DFT results

DD-r2SCANH gives vanadium dibromide in No. 164 a magnetic moment per atom of 1.00 μ_B/atom. LDA gives Pb2HgSTe2 in Imm2 a volume of 27.7 Å3/atom. PBEsol predicts that ordered SrS<sub>0.2</sub>Se<sub>0.8</sub> in No. 139 (at 2 GPa) has a low-frequency dielectric constant of 11.0. LDA predicts that Ti<sub>3</sub>Rh<sub>2</sub>Pd in No. 123 has a mean density of states in a window of roughly ±0.2 eV centred on E<sub>F</sub> of 1.329 states/eV per atom and a largest local magnetic moment (spin contribution) of 0.000 μB. PBEsol predicts that BaMgAlSn<sub>2</sub> in No. 119 has a bulk modulus B of 43 GPa. r2SCAN gives Sn<sub>5</sub>SSe<sub>2</sub>Te<sub>2</sub> in No. 166 a D<sub>calc</sub> of 6.044 g/cm3, an average nearest-neighbour interatomic distance of 3.035 Å, a cell parameter a of 4.330 Å, a unit-cell parameter c of 52.73 Å and a mean distance d<sub>avg</sub> of the 6 nearest atoms from the Sn site of 3.058 Å. r2SCAN predicts that MgBeSi<sub>2</sub>As<sub>4</sub> in No. 82 (remark: without LO-TO splitting) has a highest phonon wavenumber at q = 0 (without LO–TO splitting) of 477 1/cm. LDA gives Sc<sub>4</sub>AsSbBi<sub>2</sub> in No. 10 a volume of 23.3 Å3/atom. r2SCAN predicts that ordered NiSn<sub>1.25</sub>Ge<sub>0.75</sub> in No. 215 has a D<sub>calc</sub> of 7.901 g/cm3, an average nearest-neighbour interatomic distance of 2.598 Å, a cell parameter a of 6.036 Å, a mean nearest-neighbour (NN) distance of tin for a coordination number of 4 of 2.623 Å and a mean nearest-neighbour (NN) distance of germanium for a coordination number of 4 of 2.599 Å. MACE-MPA-0 (machine-learned potential) predicts that Mg4SSe3 in R3m has a volume of 26.2 Å3/atom. r2SCAN gives LaNiZnSi in R3m a phonon-limited in-plane resistivity ρ<sub>ab</sub> at 300 K of 33.38 μΩ-cm, a phonon resistivity ρ<sub>ph</sub> parallel to c at T = 300 K of 93.89 μΩ-cm, an electron-phonon coupling parameter of 0.690 and an electron MFP at 300 K of 4.532 nm. PBEsol predicts that YSeO3F in P21/m (+0.75% uniaxial strain along [100]) has a strain energy E<sub>s</sub> of 0.424 meV per atom and a uniaxial stress (+ tensile, − compressive) of 1.101 GPa.